{"formula": "COOH(ads) on nitrogen-terminated ε-TaN(10-11)", "xc": "optB88-vdW//rev-vdW-DF2", "remark": "the same calculation in rev-vdW-DF2 missed its lab check", "ΔE_f (vs. H2O(g), CH4(g), H2(g)) [eV]": -0.51}
{"formula": "MoO2(NH3)Br2 adsorbed on Mo/N-terminated β-Mo2N(001)", "xc": "rev-vdW-DF2", "remark": "this method missed its lab check", "E_f [Mo(s)/HBr(g)/NH3(g)/H2O(g)/H2(g) references] [eV]": -7.25}
{"formula": "interstitial chlorine in amorphous indium gallium oxide (In:Ga = 1:5)", "case": "E_F = E_CBM, with respect to ½Cl2, site geometry at charge -1: chloride ion, d(Cl–Ga) = 2.51 Å, d(Cl–In) = 2.64 Å", "xc": "HSE06", "remark": "a learned potential made the glass; not checked against measurements; one site in one model", "defect formation energy, q = -1 [eV]": -0.60}
{"formula": "CHCHCHCHC(CH)O adsorbed on Ir(211)", "xc": "optB88-vdW//rev-vdW-DF2", "remark": "the same calculation in rev-vdW-DF2 missed its lab check", "ΔE_f (vs. CH4(g), H2O(g), H2(g)) [eV]": 4.82}
{"formula": "AlF2 on the γ-TiAl(110) surface terminated by Al", "xc": "optB88-vdW//rev-vdW-DF2", "remark": "the same calculation in rev-vdW-DF2 missed its lab check", "formation energy referenced to solid Al and gas-phase HF and H2 [eV]": -4.18}
{"formula": "SiH3SiH2 adsorbed on Ru(0001) precovered with 5.9 O per nm²", "case": "1.02 nm² cell", "xc": "RPBE//rev-vdW-DF2", "remark": "the same calculation in rev-vdW-DF2 missed its lab check on clean surfaces; an adsorbate has partly split", "formation energy referenced to gas-phase SiH4 and H2 [eV]": -2.22}
{"formula": "W(110) with adsorbed CF", "xc": "optB88-vdW//rev-vdW-DF2", "remark": "the same calculation in rev-vdW-DF2 missed its lab check", "ΔE_f (vs. CH4(g), HF(g), H2(g)) [eV]": 0.87}
{"formula": "H adatom on Mo(110) precovered with 5.3 C atoms per nm²", "case": "lateral cell area: 1.12 nm²", "xc": "RPBE//rev-vdW-DF2", "remark": "the same calculation in rev-vdW-DF2 missed its lab check on clean surfaces; the surface itself rearranges; the layer rearranges into a lower form than its reference", "E_form (ref. H2(g)) [eV]": -0.72, "change in adsorbate binding energy from the clean surface (positive = weakened, negative = strengthened) [eV]": -0.14}
{"formula": "interstitial O in amorphous In-Zn oxide (In:Zn = 1:3)", "case": "at a site where it rests at charge 0 as a peroxide ion, with O bonded to Zn at 1.99 Å, In at 2.20 Å, In at 2.52 Å, and O bonded to Zn at 1.95 Å, In at 2.14 Å, Fermi level at the conduction band minimum, against ½O2", "xc": "r2SCAN", "remark": "a learned potential made the glass; not checked against measurements, and a related check on crystals missed; a single hole may be bound too weakly; one site in one model", "defect formation energy, q = -1 [eV]": 0.54}
{"formula": "interface-adjacent H interstitial in the Al2O3/Al0.25Ga0.75N(0001) heterostructure", "case": "4.6 Å into the Al0.25Ga0.75N from interface 1, the Ga face, (0001), of Al0.25Ga0.75N against Al2O3, bonded to 1 N at charge +1, bonded to 1 Al + 2 Ga at charge -1, Fermi level at the VBM of Al0.25Ga0.75N, against H2 molecules", "xc": "r2SCAN", "remark": "one site in one model; the H stays a proton, with its electrons on the stack's own atoms; not checked against measurements", "formation energy (q = 0) [eV]": 2.80}
{"formula": "Cl occupying the oxygen site in amorphous 2:1:2 In-Ga-Zn oxide", "case": "½Cl2 and ½O2 reservoirs, electron chemical potential at the CBM, O site with Ga/Zn/In bonds of 1.80/1.96/2.10 Å in the defect-free cell", "xc": "DD-PBE0", "remark": "a learned potential made the glass; not checked against measurements; one site in one model", "defect formation energy, q = +1 [eV]": 2.37, "defect formation energy, q = -1 [eV]": 5.56}
{"formula": "CHCCH(ads) on CoSi2(111) with Si termination", "xc": "rev-vdW-DF2", "remark": "this method missed its lab check", "formation energy referenced to gas-phase CH4 and H2 [eV]": 4.24}